DFT results

crystal	system	functional	remark	E_t − E_v (+3/+1), a-ZrO2 [eV]
oxygen vacancy with incorporated hydrogen near the interface between amorphous ZrO2 and the amorphous Al2O3 beneath it	1.9 Å into the a-Al2O3 from interface 1	HISS	one site in one model; the passivant doesn't stay bonded at the defect; includes a wider rearrangement of the stack; the same calculation in HSE06 missed its lab check	4.22